{"formula": "polar orthorhombic HfO2 (space group 29) with cation-site Ba at 3.12% and compensating O vacancies on 1.56% of the O sublattice", "case": "(001) epitaxial film, biaxial strain of +2%, alloy modelled by one Hf31BaO63 SQS, spatially uniform switching where the spacer layers turn polar and the polar layers turn into spacers", "xc": "r2SCAN", "remark": "the same calculation in r2SCAN+rVV10 missed its lab check; real films switch at far lower fields", "intrinsic coercive field from the path's steepest slope (forward) [MV/cm]": 18.5, "intrinsic coercive field from the path's steepest slope (backward) [MV/cm]": 16.2}